First-principles data

* Bi1 O8 P2 Y1 in I-4m2, tetragonal, Pb_Bi defect, Δμ at the growth limit of lowest defect ΔHf: r²SCAN with HSE06 band edges formation energy with Fermi level in mid gap -0.27 eV
* rutile germanium(IV) oxide, Al_Ge defect, Δμ at the growth limit of lowest defect ΔHf: r²SCAN with HSE06 band edges (remark: further charges may be stable) formation energy with Fermi level in mid gap 0.45 eV
* Ba5SrO6 (barium strontium oxide) in C2/m, monoclinic, Ba_Sr defect, Δμ at the growth limit of lowest defect ΔHf: r²SCAN with HSE06 band edges (remark: Its formation energy is below zero at every Fermi level, so either the crystal takes up this defect in bulk, or a competing phase that would limit it isn't listed) formation energy with Fermi level in mid gap -0.11 eV
* BiScO4 (bismuth scandium oxide) in Cmmm, orthorhombic, Bi_Sc defect, assuming phase equilibrium with the bulk decomposition products: r²SCAN with HSE06 band edges (remark: further charges may be stable) formation energy with Fermi level in mid gap -1.13 eV
* calcium metavanadate (CaV2O6) in C2/m, monoclinic, Cl_O defect, 4i site at (0.09, 0, 0.73), under the growth conditions most favorable for the defect: r²SCAN with HSE06 band edges formation energy with Fermi level in mid gap 0.42 eV
* Mg1 N5 O2 P3 Sr1 in P2_1/c, monoclinic, O_N defect, Wyckoff 4e, fractional coordinates (0.32, 0.02, 0.7), defect formation energy minimized over allowed chemical potentials: r²SCAN with HSE06 band edges formation energy with Fermi level in mid gap 1.37 eV
* orthorhombic barium indium oxide, Cr_In defect, Wyckoff position 4b at (0.25, 0.56, 0.03), most favourable chemical potential limit for the defect: r²SCAN with HSE06 band edges (remark: further charges may be stable) formation energy with Fermi level in mid gap -0.61 eV
* Ba1 O9 Si3 Sn1 in P-6c2, hexagonal, Si_Sn defect, Δμ at the growth limit of lowest defect ΔHf: r²SCAN with HSE06 band edges formation energy with Fermi level in mid gap 0.79 eV
* brookite titanium(IV) oxide in Pbca, orthorhombic, vanadium at the titanium position, Δμ at the growth limit of lowest defect ΔHf: r²SCAN with HSE06 band edges formation energy with Fermi level in mid gap -0.38 eV
* cubic scandium sesquioxide, Sc_i defect, Δμ at the growth limit of lowest defect ΔHf: r²SCAN with HSE06 band edges formation energy with Fermi level in mid gap -0.75 eV
* Ba4Hf3O10 (barium hafnium oxide) in I4/mmm, tetragonal, Ba_i defect, Δμ at the growth limit of lowest defect ΔHf: r²SCAN with HSE06 band edges formation energy with Fermi level in mid gap 1.52 eV
* ordered Mg0.2Zn0.8O in P3m1, trigonal, H_i defect, Δμ at the growth limit of lowest defect ΔHf: r²SCAN with HSE06 band edges formation energy with Fermi level in mid gap 0.64 eV